Formula, Space group, System, Theory, Remark, Net spin on the atom (in its Voronoi cell) [electrons]
diamond cubic Si, Fd-3m, "Sb on Si's site next to Zn on Si's site, charge 0, spin 1/2, about Cs symmetry, nucleus: Si with 4 Si at 2.36 to 2.37 Å, 2.36 Å from the atom with the most spin, mean of 2 alike", DD-PBE0 on HSE06 geometries, probably depends on the cell's size, 0.033
4H-silicon carbide, -, "interstitial N, 4H polytype, charge +2, spin 1/2, about Cs symmetry, nucleus: C with 4 Si at 1.84 to 1.90 Å, 2.73 Å from the atom with the most spin, mean of 2 alike", r2SCAN on HSE06 geometries, -, 0.025